Simulation summary

monoclinic Zr$_4$Ir$_7$Co (C2/m, No. 12) by PET-OMat-S (machine-learned potential) → lowest optical-branch frequency at the BZ center (negative for an imaginary mode) -80.23 cm⁻¹
rhombohedral GaS (R-3m, No. 166), +2.4% biaxial strain in the (0001) plane by r2SCAN+rVV10 → lowest optical-branch frequency at the BZ center (negative for an imaginary mode) 75.27 cm⁻¹
cubic PdMnSb (F-43m, No. 216), on the lattice of NiMnSb by DFT-PBE → lowest optical-branch frequency at the BZ center (negative for an imaginary mode) 205.0 cm⁻¹
monoclinic Fe$_4$B$_3$ (C2/c, No. 15) by PET-OMat-S (machine-learned potential) → lowest optical-branch frequency at the BZ center (negative for an imaginary mode) 156.1 cm⁻¹
hexagonal FeB$_3$N$_4$ (P-6m2, No. 187) by GFN1-xTB (tight binding) → lowest optical-branch frequency at the BZ center (negative for an imaginary mode) -574.8 cm⁻¹
tetragonal Ga$_4$PAs$_2$Sb (I-42m, No. 121), on the lattice of In4PAs2Sb by DFT-PBE → lowest optical-branch frequency at the BZ center (negative for an imaginary mode) 80.02 cm⁻¹
hexagonal TaNb$_4$N$_5$ (P-6m2, No. 187) by PET-OMat-S (machine-learned potential) → lowest optical-branch frequency at the BZ center (negative for an imaginary mode) 95.01 cm⁻¹
trigonal TiSiC$_2$ (P3m1, No. 156) by PET-OMat-S+D3(BJ) (machine-learned potential) → lowest optical-branch frequency at the BZ center (negative for an imaginary mode) 54.51 cm⁻¹
In2Ga2SSe3 (P3m1) by PBE+D3(BJ) → lowest optical-branch frequency at the BZ center (negative for an imaginary mode) 19.84 cm⁻¹
hexagonal MnSe (P6$_3$/mmc, No. 194), +1% biaxial strain in the (10-10) plane by MACE-MPA-0 (machine-learned potential) → lowest optical-branch frequency at the BZ center (negative for an imaginary mode) 104.1 cm⁻¹
rhombohedral Al$_2$CS (R3m, No. 160), +1% uniaxial strain along [1-100], other dimensions held by DFT-PBE → lowest optical-branch frequency at the BZ center (negative for an imaginary mode) 146.9 cm⁻¹
orthorhombic Fe$_3$CoPdAu (Amm2, No. 38) by PET-OMat-S (machine-learned potential) → lowest optical-branch frequency at the BZ center (negative for an imaginary mode) 101.7 cm⁻¹